| Compound | Space group | Case | Theory | Result |
|---|---|---|---|---|
| SnSi3C4 | P-43m | -1% uniaxial strain along [111] | PET-MAD-S 1.6 (machine-learned potential) | strain-induced change in total energy 1.677 meV per atom; uniaxial stress σ (positive in tension) -4.595 GPa |
| BiNbSe₄ (bismuth niobium selenide) | - | 2D sheet, uniaxial strain ε_yy = -0.75%, y in-plane and ⊥ shortest lattice vector | LDA | strain-induced change in total energy 0.660 meV per atom; uniaxial stress (tension positive) -0.492 N/m |
| YSc2InN4 | R-3m | +2% biaxial strain in the (10-10) plane | PET-OMAD-S+D3(BJ) (machine-learned potential) | strain-induced change in total energy 11.29 meV per atom; average in-plane stress (σ_xx + σ_yy)/2 (tensile > 0) 7.356 GPa |
| A15 Mo₃Ga | - | (001)-plane biaxial strain: -1% | PET-MAD-S 1.6 (machine-learned potential) | strain-induced change in total energy 3.906 meV per atom; average in-plane stress (σ_xx + σ_yy)/2 (tensile > 0) -4.221 GPa |
| MnCoPtNi | Pmmm | +3% biaxial strain in the (001) plane, other dimensions held | SevenNet-0 (machine-learned potential) | strain-induced change in total energy 11.79 meV per atom; average in-plane stress (σ_xx + σ_yy)/2 (tensile > 0) 4.812 GPa |
| LiLa2TaO6 | P21/c | +2% biaxial strain in the (001) plane, other dimensions held | PBEsol | strain-induced change in total energy 6.484 meV per atom; average in-plane stress (σ_xx + σ_yy)/2 (tensile > 0) 4.273 GPa |
| BiInO3 | Pnma | +2% biaxial strain in the (001) plane | PBE | strain-induced change in total energy 6.588 meV per atom; average in-plane stress (σ_xx + σ_yy)/2 (tensile > 0) 3.817 GPa |
| CuAu-ordered AlGaAs₂ | - | +1% strain along [100], no Poisson relaxation | PET-OMAD-S+D3(BJ) (machine-learned potential) | strain-induced change in total energy 0.884 meV per atom; uniaxial stress σ (positive in tension) 1.260 GPa |
| chalcopyrite ZnSnP₂ | - | (100)-plane biaxial strain: +2.4% | PET-OMAD-S+D3(BJ) (machine-learned potential) | strain-induced change in total energy 7.115 meV per atom; average in-plane stress (σ_xx + σ_yy)/2 (tensile > 0) 2.153 GPa |
| Y₂Ni₈GaAl intermetallic | Cmmm, orthorhombic | (010)-plane biaxial strain: +1% | PET-OMat-S (machine-learned potential) | strain-induced change in total energy 2.303 meV per atom; average in-plane stress (σ_xx + σ_yy)/2 (tensile > 0) 2.561 GPa |
| Ni2Pt2GeSi3 | Pm | -1.6% uniaxial strain along [010] | RPBE | strain-induced change in total energy 1.281 meV per atom; uniaxial stress σ (positive in tension) -1.892 GPa |
| vacancy-ordered double perovskite Cs₂TeI₆ | - | +2% strain along [111], no Poisson relaxation | LDA | strain-induced change in total energy 1.404 meV per atom; uniaxial stress σ (positive in tension) 0.572 GPa |
| TaNi₃ intermetallic | Pmmn, orthorhombic | -3.6% strain along [010], no Poisson relaxation | PET-OMat-S (machine-learned potential) | strain-induced change in total energy 21.74 meV per atom; uniaxial stress σ (positive in tension) -16.68 GPa |
| γ-Nb4N3 | I4/mmm | +2% biaxial strain in the (001) plane | MACE-MPA-0 (machine-learned potential) | strain-induced change in total energy 17.40 meV per atom; average in-plane stress (σ_xx + σ_yy)/2 (tensile > 0) 10.92 GPa |
| MoRu intermetallic | P-6m2, hexagonal | (0001)-plane biaxial strain: +0.8% | PET-MAD-S 1.6 (machine-learned potential) | strain-induced change in total energy 1.586 meV per atom; average in-plane stress (σ_xx + σ_yy)/2 (tensile > 0) 2.191 GPa |
| LaRu₃Si₂ (lanthanum ruthenium silicide) | P6/mmm, hexagonal | (0001)-plane biaxial strain: -2.4% | MACE-MPA-0 (machine-learned potential) | strain-induced change in total energy 8.895 meV per atom; average in-plane stress (σ_xx + σ_yy)/2 (tensile > 0) -3.431 GPa |